We ran HSE06 on In2TeS (space group Pmn21) (+2% uniaxial strain along [001], other dimensions held) and found that its computed lowest direct band-gap energy E_dir is 1.962 eV. When monoclinic CuAlGaS3Br (space group Cm, No. 8) is calculated with PET-MAD-S 1.6 (machine-learned potential), the G_Hill is 25.31 GPa, the Young's modulus E in the Hill approximation is 64.18 GPa, the highest Γ-point phonon frequency of the simulation cell is 446.9 cm-1, the energy of mixing ΔE_mix (reference states: CuGa2S3Br and CuAl2S3Br, both in space group Cm) is -2.518 meV/atom, the Poisson's ratio (Voigt–Reuss–Hill average) is 0.268 and the longitudinal sound speed in the polycrystalline material is 4.640 km s⁻¹. When CdAl4As4Se (space group R3m) is calculated with GGA-PBEsol, the Debye temperature from elastic constants is 325.4 K. When LiIrS2 (space group P-3m1) is calculated with PET-MAD-S 1.6 (machine-learned potential), the C44 is 37.21 GPa, the Poisson's ratio (Voigt–Reuss–Hill average) is 0.258, the longitudinal sound speed in the polycrystalline material is 4.505 km s⁻¹, the polycrystalline shear wave velocity is 2.573 km s⁻¹ and the Debye temperature from elastic constants is 338.8 K. When orthorhombic ordered Fe3Ga1.5Al0.5V (space group Immm, No. 71) is calculated with GGA-PBEsol, the average bond length from V to its 8 closest atoms is 2.444 angstrom. We ran M06-SX on tetragonal Ga3PSb2 (space group I-4m2, No. 119) and found that its computed electronic band gap is 0.93 eV. When tetragonal VZn2Al (space group P4/mmm, No. 123) is calculated with HISS+SOC, the computed electronic band gap is 0.00 eV. We ran HSE06 on BaVN3 (space group Cmcm) and found that its ΔHf is -0.85 eV atom⁻¹. We ran LDA on trigonal ordered Mg0.5Cd0.5S0.25Se0.75 (space group P3m1, No. 156) ((11-20) plane strained biaxially by +2%, remaining dimensions unchanged) and found that its computed lowest direct band-gap energy E_dir is 0.929 eV. We ran HSE06 on monoclinic Ag2HgSnS3Se (space group Cm, No. 8) and found that its me* is 0.12 m₀. When rhombohedral ordered Mg0.2Zn0.8S0.2Se0.8 (space group R3m, No. 160) is calculated with GGA-PBEsol, the compression modulus is 63 GPa. We ran MACE-MPA-0 (machine-learned potential) on rhombohedral YInCO (space group R-3m, No. 166) and found that its C44 is 39.82 GPa, its Poisson's ratio (Voigt–Reuss–Hill average) is 0.309, its longitudinal sound speed in the polycrystalline material is 5.778 km s⁻¹, its polycrystalline shear wave velocity is 3.036 km s⁻¹ and its Debye temperature from elastic constants is 398.2 K. When rhombohedral YScCS (space group R3m, No. 160) is calculated with MS-PBEl (remark: doubtful: the gap is so narrow that the bands may be crossed or inverted), the computed electronic band gap is 0.04 eV. We ran r²SCAN+D3(BJ)-ATM on In2Ga4AlP7 (space group Imm2) (-2% uniaxial strain along [100]) and found that its computed electronic band gap is 1.63 eV. We ran GGA-PBEsol on orthorhombic Mg3Pd3Zn2 (space group Immm, No. 71) and found that its ΔHf is -0.56 eV atom⁻¹. When tetragonal La4Pd3O8 (space group I4/mmm, No. 139) is calculated with GGA-PBEsol, the compression modulus is 144 GPa.